DFT results

| compound | symmetry | system | method | result |
|---|---|---|---|---|
| NaAlO2 | I-42d | - | the Bethe-Salpeter equation (on r2SCAN's bands) | binding energy of the lowest singlet exciton by the Bethe-Salpeter equation 0.992 eV; height of the first bright exciton above the lowest singlet 337 meV; separation of the lowest singlet from the first that isn't dark 0.000 meV |
| Lu₄Ta₁₂O₃₅S | Cm | - | the Bethe-Salpeter equation (on r2SCAN's bands) | binding energy of the lowest singlet exciton by the Bethe-Salpeter equation 0.697 eV; height of the lowest singlet exciton above the lowest triplet 119.3 meV |
| Cs6SiTeF8 | Fm-3m | gap: G0W0 | the Bethe-Salpeter equation (on r2SCAN's bands) | binding energy of the lowest singlet exciton by the Bethe-Salpeter equation 0.596 eV; height of the first bright exciton above the lowest singlet 58 meV; separation of the lowest singlet from the first that isn't dark 58 meV; total oscillator strength of the first bright exciton 1.54 per nm³; best-polarised oscillator strength of the first bright exciton 1.5 per nm³; height of the lowest singlet exciton above the lowest triplet 270.4 meV |
| Ba₃V₆O₁₇(O₂) | P1 | gap: G0W0 | the Bethe-Salpeter equation (on r2SCAN's bands) | binding energy of the lowest singlet exciton by the Bethe-Salpeter equation 2.075 eV; separation of the lowest singlet from the first that isn't dark 1257 meV; height of the lowest singlet exciton above the lowest triplet 158.0 meV |
| LiAlO2 | I-42d | gap: G0W0 | the Bethe-Salpeter equation (on r2SCAN's bands) | binding energy of the lowest singlet exciton by the Bethe-Salpeter equation 0.856 eV; height of the first bright exciton above the lowest singlet 0.000 meV; separation of the lowest singlet from the first that isn't dark 0.000 meV; total oscillator strength of the first bright exciton 4.11 per nm³; best-polarised oscillator strength of the first bright exciton 12.3 per nm³; height of the lowest singlet exciton above the lowest triplet 281.0 meV |
| CaSn₃F₁₂ | P-1 | gap: G0W0 | the Bethe-Salpeter equation (on r2SCAN's bands) | binding energy of the lowest singlet exciton by the Bethe-Salpeter equation 1.301 eV; height of the first bright exciton above the lowest singlet 0.000 meV; separation of the lowest singlet from the first that isn't dark 0.000 meV; total oscillator strength of the first bright exciton 1.35 per nm³; best-polarised oscillator strength of the first bright exciton 4.0 per nm³; height of the lowest singlet exciton above the lowest triplet 698.5 meV |
| CsGaSe₂ | C2/c | gap: HSE06 | the Bethe-Salpeter equation (on r2SCAN's bands) | binding energy of the lowest singlet exciton by the Bethe-Salpeter equation 0.999 eV; height of the first bright exciton above the lowest singlet 790 meV; separation of the lowest singlet from the first that isn't dark 490 meV; total oscillator strength of the first bright exciton 0.80 per nm³; best-polarised oscillator strength of the first bright exciton 2.4 per nm³; height of the lowest singlet exciton above the lowest triplet 186.9 meV |
| Ca₁₆Hf₁₅TeO₄₈ | P1 | gap: HSE06 | the Bethe-Salpeter equation (on r2SCAN's bands) | binding energy of the lowest singlet exciton by the Bethe-Salpeter equation 0.458 eV; height of the lowest singlet exciton above the lowest triplet 875.0 meV |